Compound, Space group, Functional, Remark, Magnetic moment per atom [μB/atom]
Fe7Rh, "Im-3m, no. 229", DFT (r2SCAN), -, 2.5
AgClO2Sr2, "R-3m, no. 166", DFT (r2SCAN), -, 0.0
Hf5MoO36Sr24, "P-3, no. 147", r2SCAN0, the magnetic order is undecided, 0.0
NiSr3Zn2, "Pnma, no. 62", DFT (r2SCAN), the magnetic order is undecided, 0.0
La2NiSn4, Amm2, DFT (r2SCAN), -, 0.0
orthorhombic caesium calcium iodide, "Pnma, no. 62", r2SCAN+rVV10, -, 0.0
Mg3BN3, P63/mmc, DFT (PBEsol), -, 0.0
LaNi4Pt, "Cmmm, no. 65", DFT (r2SCAN), -, 0.3
Mg2Pd5Pt4, "P-1, no. 2", revTPSS, -, 0.0
MgO6Pb2Re, "Fm-3m, no. 225", DFT (r2SCAN), -, 0.1
La2SnZn5, "Cmcm, no. 63", r2SCAN+rVV10, -, 0.0
Na2Se3Zn2, "C2/c, no. 15", DFT (r2SCAN), -, 0.0
BaAu, Pnma, r2SCAN+rVV10, -, 0.0
AsCaPd, "Pnma, no. 62", DFT (r2SCAN), -, 0.0
KMnO6WY, "P2_1, no. 4", DFT (r2SCAN), -, 0.0
As2MnSr2, "Cmc2_1, no. 36", r2SCAN+rVV10, -, 0.0
Ag6O8SSn, "I4_1/amd, no. 141", DFT (r2SCAN), -, 0.0
Cu3Hf2Ni4, "C2/m, no. 12", DFT (r2SCAN), -, 0.0
As2Au3Rb3, "R-3m, no. 166", DFT (r2SCAN), -, 0.0
Ga2O6Sr3, "R-3c, no. 167", r2SCAN+U, -, 0.0
In3GaO6, Ia-3, DFT (r2SCAN), -, 0.0
CaRhIn, Pnma, DFT (r2SCAN), -, 0.0
AgPbSbTe3, "P3m1, no. 156", r2SCAN+rVV10, -, 0.0
LiO8Sb3, "C2/c, no. 15", DFT (r2SCAN), -, 0.0